First-principles data

1. the gas-phase dissociation GeH3(SiMe3) → GeH2(SiMe3) + H: B2GP-PLYP-D3(BJ)//ωB97X-D3(BJ) (remark: not checked against measurements) BDE(0 K) 3.37 eV
2. AlN(10-10) surface with one OH on every surface Al atom and one H on every surface N atom, etch step *Al + *OH + HCl(g) → *Al-Cl + H2O(g) (HCl turning OH into H2O), lateral cell size: 0.93 nm²: HSE06-D3(BJ)//r2SCAN+rVV10 (remark: the saddle covers only a later part of the step; the surface is metastable, as it has a lower form) calculated transition-state bandgap of the thin slab with surface states 5.84 eV
3. clean Rh(111) surface, C atom (in C6H18N3Si; bonded to 3 H and N; C-N 1.47 Å; one of 5 alike) of reacted SiH(NMe2)3 (split into C6H18N3Si (on Rh) and H (on Rh)), adsorbate coverage of 1.01 per nm²: RPBE ΔSCF on r2SCAN+rVV10 geometries (remark: its lab check passed, but had no case like this; other products may be lower) Fermi-referenced C 1s XPS binding energy calibrated to a single measured peak 285.47 eV
4. NiCl2(10-14), reaction Ni* + 2 Cl* + NH3(g) → Ni vacancy + NiCl2(NH3)(g) at a top Ni atom (originally bonded to 5 Cl), 1.44 nm² cell: r2SCAN+rVV10 (remark: not checked against measurements) ΔE_overall per atom removed 2.11 eV
5. a-InGaZnO (In:Ga:Zn = 10:1:1), O atom (of those within 4 Å) whose 1s level changes most at an O vacancy (charge +2): r2SCAN ΔSCF (remark: not checked against measurements; a learned potential made the glass; some sites aren't minima in HSE06; some sites include a lasting rearrangement of the glass) 1σ of the O 1s CLS (N = 16 sites) 0.34 eV
6. wurtzite-type AlN with gadolinium substituted on 8.33% of the cation sites, (0001) film, -1% biaxial strain, one Al44Gd4N48 SQS: DFT (LDA) (remark: not checked against measurements) static k value perpendicular to the c-axis at fixed strain 8.78, ε_zz (static, z ∥ c) at constant strain 10.47
7. clean Si(111)-2×2 with adatoms, band of the scissor of SiH2 bonded to C and Si (one mode per cell) at the reacting site after the step SiH3CH3(g) → SiH2CH3* + H* (at an adatom and the nearest rest atom (bare Si and bare Si)), 1.5 nm² cell: rev-vdW-DF2 (remark: not checked against measurements; the product may have lower forms) surface-normal component of the infrared intensity per cell 1.7 km/mol
8. antimony incorporated at one Si lattice site 3.2 Å beneath the Mo3Si(110) surface (Si-terminated): rev-vdW-DF2 (remark: this method missed its lab check on pure metals) Sb-on-Si defect formation energy E_f (chemical potentials: gas-phase SbH3 − 3/2 H2 for Sb, elemental solid for Si) 0.38 eV
9. unsupported 6-cation-layer (010) slab cleaved from ferroelectric o-ZrO2 (Pca21), polar axis along c, 3 H2O adsorbed on each surface per 27 Å² cell: one-shot HSE06 on r2SCAN+rVV10 orbitals and geometries (remark: not checked against measurements; some molecules are loosely bound and turn easily; sensitive to the arrangement of H; the k-mesh can miss a band edge) mean IE of the two faces 7.17 eV, electron affinity E_vac − E_C (avg. of both sides) 1.46 eV, calculated VBM–CBM gap (counting any surface states) 5.70 eV
10. amorphous SiO2 film surface with an areal OH density of 4.1/nm², reaction O-H* + Ru(tmm)(CO)3 → O-Ru(CO)3(tmm·H)* (Ru(tmm)(CO)3 = tricarbonyl(trimethylenemethane)ruthenium) at a full inhibitor layer of trimethoxy(phenyl)silane (bound by SiPh(OMe)3 + H* → SiC8H11O2* + CH4O; 2.1 per nm²), at a gas pressure of 10 Pa, in a 1.45 nm² simulation cell: transition-state theory on ωB97M-V//r2SCAN+rVV10 (remark: not checked against measurements; one patch of a glass that a learned potential made; the product can fall back, so it assumes a further step that takes 1 s; the slab has a lower form; with estimated vibrations) common logarithm of the net per-site reaction rate in s⁻¹ at 150 °C, competition from other reactions ignored -13.2, common logarithm of the net per-site reaction rate in s⁻¹ at 250 °C, competition from other reactions ignored -13.4, common logarithm of the net per-site reaction rate in s⁻¹ at 350 °C, competition from other reactions ignored -13.5
11. single gas-phase pair of neutral Cr and Ru atoms, most stable electronic state found, E = 0 for the dissociated atoms: scalar-relativistic ωB97M-V (remark: not checked against measurements) potential energy of interaction with the atoms 0.25 Å apart 10761.1 eV, potential energy of interaction with the atoms 0.3 Å apart 7032.4 eV, potential energy of interaction with the atoms 0.35 Å apart 4700.8 eV, potential energy of interaction with the atoms 0.4 Å apart 3278.9 eV, potential energy of interaction with the atoms 0.45 Å apart 2351.6 eV, potential energy of interaction with the atoms 0.5 Å apart 1725.1 eV
12. interstitially dissolved H at the Σ3 (112)[1-10] symmetric tilt grain boundary in CsCl-type NiAl, solute coverage of 2.49 nm⁻²: r2SCAN + Landauer transport (remark: this method missed its lab check on pure metals' clean boundaries) ΔRA relative to the clean boundary 0.024 fΩ m², ASR (area-specific resistance) 0.314 fΩ m², mean reflection coefficient for electrons 24.7 %, area-normalised Landauer conductance, G/A 0.7877 ×10¹⁵ S/m²
13. first-order saddle point along the gas-phase silylation pathway from Nb(CH3)3Cl2 + SiH4 to Nb(SiH3)(CH3)3Cl + HCl, singlet reaction channel: ωB97X-D3(BJ) magnitude of the imaginary wavenumber 71 cm⁻¹, q_Hirshfeld (first reactant fragment) 0.04 e
14. interstitial O at the metastable form of the Σ5 (310)[001] symmetric tilt grain boundary in θ-CuAl2, areal solute density 1/0.91 nm⁻²: DFT-r2SCAN (remark: not checked against measurements; a lower structure may exist) Rice-Wang change in cleavage work per impurity atom (negative when embrittling), impurity at its minimum-energy site on either cleaved surface 0.10 eV, change in work of separation per area, solute in the most favourable surface site on either side of the fracture 0.02 J/m2, surface segregation energy from an interstitial site in bulk CuAl2, solute at its most stable site on either fracture surface (negative if bound) -0.25 eV
15. CO2 adsorbed on Ru(0001) precovered with 5.9 CO per nm², 1.02 nm² cell: rev-vdW-DF2 net adsorbate charge (Bader partitioning of the electron density) -0.84 e, Δφ on adsorption 0.15 eV, ω_max of the adsorbate (harmonic) 1323 cm⁻¹
16. Si2N2O in Cmc21, vacancy of O next to a vacancy of Si, charge -1, spin 1/2, about C1 symmetry, nucleus: N with 2 Si at 1.63 Å, 3.05 Å from the atom with the most spin: DD-PBE0 on HSE06 geometries isotropic ¹⁴N hfcc 9.84 MHz, dipolar hyperfine coupling T of ¹⁴N (A∥ = A_iso + 2T) 1.70 MHz, integrated spin magnetization in the atom's Voronoi volume 0.032 electrons
17. reaction 3 Rh(CH2CHCH2)(CO)2(g) + 8 SiH2I2(g) → Rh3Si4(s) + 4 SiI4(g) + 3 CH3CHCH2(g) + 6 CO(g) + 13/2 H2(g): ωB97M(2) with measured sublimation enthalpies and rev-vdW-DF2's formation energy of the solid (remark: the same calculation in ωB97M-V missed its lab check) ΔH_r at 298 K -5.01 eV
18. otherwise clean Si0.75Ge0.25(001)(2×1) of an unrelaxed epilayer lattice-locked to silicon, −1.0% biaxial strain, reaction Cl* + H* → HCl(g) (recombinative desorption) at neighbouring atoms of two dimers in one row (Ge-Cl and Ge-H), 2.36 nm² simulation cell: transition-state theory on rev-vdW-DF2//r2SCAN+rVV10 (remark: r2SCAN+rVV10 missed its lab check on barriers; one random arrangement of the alloy; the products lie above the transition state; the saddle may be that of another motion) log10[k(400 °C)/s⁻¹] 5.5, log10[k(600 °C)/s⁻¹] 7.6, log10[k(800 °C)/s⁻¹] 8.9, log10[k(1000 °C)/s⁻¹] 9.8
19. O vacancy with 2 added F atoms near the amorphous HfO2/amorphous In2O3 interface, a-In2O3 side of interface 1, d = 2.4 Å: DFT-r2SCAN (remark: one site in one model; shallow levels aren't counted) lowest-formation-energy charge state across the whole amorphous In2O3 band gap 0.00 e
20. Re on Mo's site in free-standing monolayer MoSi2N4: rev-vdW-DF2 (remark: depends on the cell's size; not checked against measurements) E_form (neutral, hcp Re and bcc Mo references) 2.16 eV
21. reaction Ti(CH3)CpCl2* + H* → TiCpCl2* + CH4* on Al-terminated γ-TiAl(110): RPBE//rev-vdW-DF2 (remark: this method puts whole depositions too far uphill; may include the slab's own magnetism) reaction energy with each species adsorbed separately -1.27 eV
22. an extra Cu atom in amorphous NbN, relaxed from the largest voids, mean over sites: DFT-r2SCAN (remark: not checked against measurements; a learned potential made the glass; the glass settled further at some sites) incorporation energy with respect to bulk Cu 0.56 eV
23. an extra Mg atom in organosilicate glass (SiCOH) with one methyl group to three Si, charge 0, mean over cells' lowest sites: DFT-r2SCAN (remark: the glass is a bond-switching model) Mg Bader charge 1.75 e, total magnetic moment 0 Bohr magnetons
24. amorphous InGaZnO4 generated with a cooling rate of 270 K/ps, O atom (bonded to 1 In, 1 Ga and 1 Zn; 2.79 Å from the defect) at interstitial H (charge -1; as H on metal; nearest metals Zn at 1.7 Å, In at 1.8 Å, Ga at 2.5 Å, Zn at 3.3 Å and Zn at 3.3 Å): DFT-r2SCAN (remark: such values missed their lab check; a learned potential made the glass; usually not the lowest form at this charge) ¹⁷O quadrupole coupling constant (C_Q) 3.66 MHz, EFG asymmetry parameter η 0.85